First-principles data

Crystal; Space group; Case; Method; γ_surf [J m-2]
ScHfGe4; Amm2, #38; (100) facet; r2SCAN; 1.27